Simulation summary

When AgAuBr4 (C2/c) is calculated with r2SCAN+rVV10, the in-plane electron effective mass is 1.1 m_0, the electron DOS mass m<sub>de</sub> is 1.1 m_0, the effective density of states in the conduction band at 300 K is 3e+19 cm^-3, the spacing of the two lowest CBs is 0.41 eV, the hole mass is 1.3 m_0 and the in-plane hole effective mass m*<sub>h</sub>,∥ is 1.1 m_0. When WP<sub>4</sub>O<sub>13</sub> (P-1) is calculated with r2SCAN+rVV10, the in-plane electron effective mass is 1.6 m_0, the electron DOS mass m<sub>de</sub> is 8.1 m_0, the effective density of states in the conduction band at 300 K is 5.7e+20 cm^-3, the spacing of the two lowest CBs is 0.01 eV, the hole mass is 11 m_0 and the in-plane hole effective mass m*<sub>h</sub>,∥ is 14 m_0. When Ca<sub>3</sub>Ga<sub>2</sub>Cl<sub>8</sub> (C2/m) is calculated with r2SCAN+rVV10, the in-plane electron effective mass is 0.73 m_0, the electron DOS mass m<sub>de</sub> is 0.74 m_0, the effective density of states in the conduction band at 300 K is 1.6e+19 cm^-3, the spacing of the two lowest CBs is 0.29 eV, the hole mass is 3.1 m_0 and the in-plane hole effective mass m*<sub>h</sub>,∥ is 4.5 m_0. We ran r2SCAN+rVV10 on CdNpCl<sub>6</sub> (C2/m) and found that its in-plane electron effective mass is 25 m_0, its electron DOS mass m<sub>de</sub> is 15 m_0, its effective density of states in the conduction band at 300 K is 1.4e+21 cm^-3, its ΔE to next CB (same spin) is 0.00 eV, its hole mass is 21 m_0 and its in-plane hole effective mass m*<sub>h</sub>,∥ is 20 m_0. We ran r2SCAN+rVV10 on GaAlS3 (Cmc21) and found that its in-plane electron effective mass is 0.37 m_0, its electron DOS mass m<sub>de</sub> is 1.0 m_0, its effective density of states in the conduction band at 300 K is 2.5e+19 cm^-3, its spacing of the two lowest CBs is 0.27 eV, its hole mass is 1.2 m_0 and its in-plane hole effective mass m*<sub>h</sub>,∥ is 2.3 m_0. We ran r2SCAN+U+rVV10 on BiCrO<sub>4</sub> (P2<sub>1</sub>/c) and found that its in-plane electron effective mass is 7.2 m_0, its electron DOS mass m<sub>de</sub> is 4.9 m_0, its effective density of states in the conduction band at 300 K is 2.8e+20 cm^-3, its ΔE to next CB (same spin) is 0.00 eV, its spin splitting between the conduction band edges is 0.84 eV and its hole mass is 2.0 m_0. When BaC<sub>2</sub>S<sub>2</sub>O<sub>6</sub>F<sub>6</sub> (C2/c) is calculated with r2SCAN+rVV10, the in-plane electron effective mass is 2.1 m_0, the electron DOS mass m<sub>de</sub> is 3.6 m_0, the effective density of states in the conduction band at 300 K is 1.7e+20 cm^-3, the spacing of the two lowest CBs is 0.00 eV, the hole mass is 9.1 m_0 and the in-plane hole effective mass m*<sub>h</sub>,∥ is 6.1 m_0. We ran r2SCAN+rVV10 on Se (C2/m) and found that its in-plane electron effective mass is 0.29 m_0, its electron DOS mass m<sub>de</sub> is 0.83 m_0, its effective density of states in the conduction band at 300 K is 1.9e+19 cm^-3, its spacing of the two lowest CBs is 0.14 eV, its hole mass is 0.14 m_0 and its in-plane hole effective mass m*<sub>h</sub>,∥ is 0.098 m_0. Experiment gives Se (trigonal, P3121) a hole mass of 1.4 m_e (density-of-states). When BeHI (Cmc2<sub>1</sub>) is calculated with r2SCAN+rVV10, the in-plane electron effective mass is 0.37 m_0, the electron DOS mass m<sub>de</sub> is 1.5 m_0, the effective density of states in the conduction band at 300 K is 4.5e+19 cm^-3, the spacing of the two lowest CBs is 0.46 eV, the hole mass is 1.1 m_0 and the in-plane hole effective mass m*<sub>h</sub>,∥ is 0.76 m_0. We ran r2SCAN+rVV10 on AgPSe<sub>4</sub> (C2/c) and found that its in-plane electron effective mass is 1.1 m_0, its electron DOS mass m<sub>de</sub> is 1.5 m_0, its effective density of states in the conduction band at 300 K is 4.8e+19 cm^-3, its spacing of the two lowest CBs is 0.83 eV, its hole mass is 0.60 m_0 and its in-plane hole effective mass m*<sub>h</sub>,∥ is 0.70 m_0. When ordered CoBr<sub>1.5</sub>Cl<sub>0.5</sub> (Pmm2) is calculated with r2SCAN+U+rVV10, the in-plane electron effective mass is 6.1 m_0, the electron DOS mass m<sub>de</sub> is 9.9 m_0, the effective density of states in the conduction band at 300 K is 7.9e+20 cm^-3, the ΔE to next CB (same spin) is 0.01 eV, the hole mass is 2.1 m_0 and the in-plane hole effective mass m*<sub>h</sub>,∥ is 1.4 m_0. When WO<sub>2</sub>Cl<sub>2</sub> (Pmc2<sub>1</sub>) is calculated with r2SCAN+rVV10, the in-plane electron effective mass is 0.50 m_0, the electron DOS mass m<sub>de</sub> is 1.9 m_0, the effective density of states in the conduction band at 300 K is 6.8e+19 cm^-3, the spacing of the two lowest CBs is 0.19 eV, the hole mass is 2.4 m_0 and the in-plane hole effective mass m*<sub>h</sub>,∥ is 2.3 m_0.